4H-SiC, vanadium substituting for silicon, 4H polytype, charge 0, spin 1/2, on the quasi-cubic site of Si, about Cs symmetry, nucleus: Si with 4 C at 1.87 to 1.90 Å, 3.07 Å from the atom with the most spin, mean of 2 alike | r2SCAN on HSE06 geometries (remark: the isotropic part lacks core polarization) | ²⁹Si Fermi contact term: -32.2 MHz | anisotropic ²⁹Si hyperfine constant b (A∥ = a + 2b): -1.65 MHz
diamond cubic Si (space group Fd3̄m, cubic), complex of a sodium interstitial defect and substitutional gold, charge +1, spin 1/2, about Cs symmetry, nucleus: Si with 3 Si at 2.33 to 2.36 Å and 1 Au at 2.42 Å, with the most spin, mean of 2 alike | DD-PBE0 on HSE06 geometries (remark: the ground state is unsure; the isotropic part lacks core polarization) | ²⁹Si Fermi contact term: -47.3 MHz | anisotropic ²⁹Si hyperfine constant b (A∥ = a + 2b): -20.4 MHz